| crystal | symmetry | method | distance between the nearest rhodium and antimony atoms [angstrom] | distance between the nearest lanthanum and rhodium atoms [angstrom] |
|---|---|---|---|---|
| LaRhSb | I41md | r²SCAN+rVV10 | 2.59 | 3.21 |